HSE gives a neutral H interstitial in K2LiBO3 (space group C2) (28-atom cell) a calculated largest eigenvalue gap in the neighborhood of the Fermi level of 3.580 eV, a calculated ε(lowest unoccupied) − ε(highest occupied) of 1.089 eV, a total magnetic moment per cell of 1 Bohr magnetons and a maximum spin magnetic moment on a single atom of 0.107 Bohr magnetons.